First-principles data

According to the study of adsorption in HSE06 (starting from r²SCAN's structures), ReAu$_5$Bi$_3$Sb$_3$As$_6$(10$\bar{1}$1) in No. 147 (remark: on one of two sides that nearly tie) has a HCOO adsorption energy (HSE06) of -0.89 eV and an E$_{ads}$(COOH) − E$_{ads}$(HCOO) (HSE06) of 0.37 eV.